Simulation summary

crystal  space group  theory  E_f [eV/atom]
NdTe₃  Cmcm  r2SCAN+rVV10  -1.2
TaO₂  P2₁/c  r²SCAN  -2.9
BiAl₂AsO₆  P3̄  r2SCAN+rVV10  -2.3
ScNi2As  P63/mmc  r²SCAN  -0.7